Task: estimate the DFT-PBE result for the (11-20) surface of Pb2SeTe (space group R-3m) (9.0 Å film).
Answer: mean nearest-neighbour (NN) spacing 2.940 Å, extent of the slab's atomic coordinates along the surface normal 7.160 Å and minimum nearest-neighbour distance 2.886 Å

Q: What does DFT-r2SCAN give for a (11-20)-oriented AlCu surface (space group P-6m2) (6.9 Å film)?
A: The mean nearest-neighbour (NN) spacing is 2.480 Å, the extent of the slab's atomic coordinates along the surface normal is 5.560 Å and the minimum nearest-neighbour distance is 2.456 Å.

Task: estimate the DFT-PBE result for a (100)-oriented O4TiW surface (space group I-4m2) (7.9 Å film).
Answer: mean nearest-neighbour (NN) spacing 1.901 Å, extent of the slab's atomic coordinates along the surface normal 6.855 Å and minimum nearest-neighbour distance 1.797 Å

Task: estimate the DFT-PBEsol result for a (110)-oriented L10 FePt surface (space group P4/mmm) (3.8 Å film).
Answer: mean nearest-neighbour (NN) spacing 2.565 Å, extent of the slab's atomic coordinates along the surface normal 1.871 Å and minimum nearest-neighbour distance 2.549 Å

Task: estimate the DFT-PBEsol result for a (11-20)-oriented AlN2Ti surface (space group P3m1) (6.3 Å film).
Answer: mean nearest-neighbour (NN) spacing 1.862 Å, extent of the slab's atomic coordinates along the surface normal 4.736 Å and minimum nearest-neighbour distance 1.808 Å

Task: estimate the DFT-PBEsol result for a (100)-oriented tetragonal rutile tin(IV) oxide surface (9.5 Å film).
Answer: mean nearest-neighbour (NN) spacing 2.039 Å, extent of the slab's atomic coordinates along the surface normal 9.305 Å and minimum nearest-neighbour distance 2.012 Å

Task: estimate the DFT-PBE result for GaIn2N4Sc (space group Cmmm) (remark: doubtful: the cell's symmetry or starting geometry may have kept it from a lower structure).
Answer: mean nearest-neighbour (NN) spacing 2.233 Å and mean Ga–neighbor distance (6 nearest neighbors) 2.269 Å

Task: estimate the DFT-r2SCAN result for a (001)-oriented MoNb2Si6 surface (space group C222) (6.5 Å film).
Answer: mean nearest-neighbour (NN) spacing 2.554 Å, extent of the slab's atomic coordinates along the surface normal 4.379 Å and minimum nearest-neighbour distance 2.553 Å

Task: estimate the DFT (LDA) result for a (001)-oriented copper(II) sulphide surface (space group Cmcm) (5.3 Å film).
Answer: mean nearest-neighbour (NN) spacing 2.213 Å, extent of the slab's atomic coordinates along the surface normal 2.860 Å and minimum nearest-neighbour distance 2.213 Å

Q: What does DFT-PBEsol give for a (110)-oriented CoFe2Mn surface (space group P4mm) (3.9 Å film)?
A: The mean nearest-neighbour (NN) spacing is 2.354 Å, the extent of the slab's atomic coordinates along the surface normal is 2.537 Å and the minimum nearest-neighbour distance is 2.322 Å.

Q: What does DFT-PBEsol give for the (11-20) surface of Mg4SiGe (space group R-3m) (9.0 Å film)?
A: The mean nearest-neighbour (NN) spacing is 2.700 Å, the extent of the slab's atomic coordinates along the surface normal is 6.848 Å and the minimum nearest-neighbour distance is 2.668 Å.

Q: What does DFT-PBE give for a slab cut parallel to the (11-20) plane of AsPSiZn (about 8 Å thick (on the ordered crystal's own axes), with Sb for the outermost As)?
A: The mean nearest-neighbour (NN) spacing is 2.344 Å, the vertical height h between the lowest and highest atoms is 7.231 Å and the separation between a replacement atom and the closest atom in the rest of the thin film is 2.534 Å.

Q: What does r2SCAN+D3(BJ) give for a sheet of WMoTe4 (space group Cm) (2 layers)?
A: The mean nearest-neighbour (NN) spacing is 2.721 Å, the vertical height h between the lowest and highest atoms is 10.71 Å and the mean interlayer distance is 7.109 Å.

Q: What does DFT-PBEsol give for the (10-10) surface of wurtzite GaN (space group P63mc) (8.3 Å film)?
A: The mean nearest-neighbour (NN) spacing is 1.872 Å, the extent of the slab's atomic coordinates along the surface normal is 6.390 Å and the minimum nearest-neighbour distance is 1.811 Å.

Task: estimate the DFT-r2SCAN result for a (100)-oriented GePt2Si surface (space group Pmn2_1) (5.4 Å film).
Answer: mean nearest-neighbour (NN) spacing 2.408 Å, extent of the slab's atomic coordinates along the surface normal 3.793 Å and minimum nearest-neighbour distance 2.368 Å

Task: estimate the DFT-PBE result for the (11-20) surface of Al3PAs2 (space group P3m1) (4.0 Å film).
Answer: mean nearest-neighbour (NN) spacing 2.367 Å, extent of the slab's atomic coordinates along the surface normal 2.554 Å and minimum nearest-neighbour distance 2.306 Å

Task: estimate the DFT-PBEsol result for the (110) surface of ZrTiN2 (space group P4/mmm) (4.4 Å film).
Answer: mean nearest-neighbour (NN) spacing 2.113 Å, extent of the slab's atomic coordinates along the surface normal 2.247 Å and minimum nearest-neighbour distance 2.058 Å

Task: estimate the DFT-PBE result for a (100)-oriented LaO8TaTi2 surface (space group I-4m2) (7.1 Å film).
Answer: mean nearest-neighbour (NN) spacing 1.878 Å, extent of the slab's atomic coordinates along the surface normal 6.170 Å and minimum nearest-neighbour distance 1.722 Å

Q: What does DFT-PBEsol give for a slab cut parallel to the (001) plane of Mg2Zn (about 14 Å thick, with Cd for the outermost Mg)?
A: The mean nearest-neighbour (NN) spacing is 2.761 Å, the vertical height h between the lowest and highest atoms is 12.50 Å and the separation between a replacement atom and the closest atom in the rest of the thin film is 2.831 Å.

Q: What does DFT-PBEsol give for a freestanding sheet of Hf2OS5Sn?
A: The mean nearest-neighbour (NN) spacing is 2.357 Å, the vertical height h between the lowest and highest atoms is 3.235 Å, the a is 3.589 Å, the lattice parameter b is 18.18 Å, the mean S–neighbor distance (3 nearest neighbors) is 2.539 Å and the mean O–neighbor distance (3 nearest neighbors) is 2.164 Å.

Q: What does DFT-PBEsol give for a (001)-oriented C49 zirconium disilicide surface (9.1 Å film)?
A: The mean nearest-neighbour (NN) spacing is 2.525 Å, the extent of the slab's atomic coordinates along the surface normal is 7.546 Å and the minimum nearest-neighbour distance is 2.365 Å.

Q: What does DFT-r2SCAN give for a (010)-oriented AsSSe2Tl3 surface (space group Cm) (4.8 Å film)?
A: The mean nearest-neighbour (NN) spacing is 2.585 Å, the extent of the slab's atomic coordinates along the surface normal is 5.362 Å and the minimum nearest-neighbour distance is 2.290 Å.

Task: estimate the DFT-PBE result for a (11-20)-oriented lanthanum lutetium oxide surface (space group P3m1) (7.5 Å film).
Answer: mean nearest-neighbour (NN) spacing 2.166 Å, extent of the slab's atomic coordinates along the surface normal 6.011 Å and minimum nearest-neighbour distance 2.090 Å

Task: estimate the DFT-PBEsol result for the (11-20) surface of L11 NiCu (space group R-3m) (6.2 Å film).
Answer: mean nearest-neighbour (NN) spacing 2.394 Å, extent of the slab's atomic coordinates along the surface normal 4.920 Å and minimum nearest-neighbour distance 2.339 Å

Task: estimate the DFT-PBEsol result for a (010)-oriented CdCl4Na2 surface (space group Pbam) (5.9 Å film).
Answer: mean nearest-neighbour (NN) spacing 2.598 Å, extent of the slab's atomic coordinates along the surface normal 4.527 Å and minimum nearest-neighbour distance 2.528 Å

Q: What does DFT-PBE give for the (010) surface of Pt2AgCu4Al3 (space group Cm) (8.4 Å film)?
A: The mean nearest-neighbour (NN) spacing is 2.511 Å, the extent of the slab's atomic coordinates along the surface normal is 6.838 Å and the minimum nearest-neighbour distance is 2.436 Å.

Q: What does DFT-PBE give for a (11-20)-oriented InO4ScZn surface (space group R3m) (8.6 Å film)?
A: The mean nearest-neighbour (NN) spacing is 2.011 Å, the extent of the slab's atomic coordinates along the surface normal is 7.036 Å and the minimum nearest-neighbour distance is 1.906 Å.

Task: estimate the DFT-PBE result for a (100)-oriented Al4Li9 surface (space group P-1) (4.3 Å film).
Answer: mean nearest-neighbour (NN) spacing 2.733 Å, extent of the slab's atomic coordinates along the surface normal 4.259 Å and minimum nearest-neighbour distance 2.614 Å

Task: estimate the DFT-r2SCAN result for a (010)-oriented Ge2Sc2SeTe4 surface (space group Cm) (5.8 Å film).
Answer: mean nearest-neighbour (NN) spacing 2.695 Å, extent of the slab's atomic coordinates along the surface normal 3.666 Å and minimum nearest-neighbour distance 2.552 Å

Task: estimate the DFT-PBE result for a (110)-oriented rock-salt lead monotelluride surface (18.6 Å film).
Answer: mean nearest-neighbour (NN) spacing 3.119 Å, extent of the slab's atomic coordinates along the surface normal 16.63 Å and minimum nearest-neighbour distance 3.081 Å

Task: estimate the PBE+D3(BJ) result for a freestanding sheet of PdSe6Ta2 (space group C2/m) (1 layer).
Answer: mean nearest-neighbour (NN) spacing 2.536 Å, vertical height h between the lowest and highest atoms 3.942 Å, a 3.360 Å and lattice parameter b 18.86 Å

Q: What does DFT-PBEsol give for the (100) surface of VMoCo2Si2 (space group Pmn21) (5.3 Å film)?
A: The mean nearest-neighbour (NN) spacing is 2.295 Å, the extent of the slab's atomic coordinates along the surface normal is 4.133 Å and the minimum nearest-neighbour distance is 2.216 Å.